DFT results

Si-doped rutile TiO2 (1 Si replacing Ti in 8 formula units), fully strained epitaxial (101) film on MoO2, P1 phase / r²SCAN+rVV10 (remark: not checked against measurements) / strain energy relative to the stress-free cell: 120.5 meV per formula unit / mean in-plane stress (positive if tensile): 10.0 GPa / strain imposed on the film's plane through the basal lattice constant (positive if tensile): 6.80 % / strain imposed on the film's plane through lattice constant c (positive if tensile): -4.81 %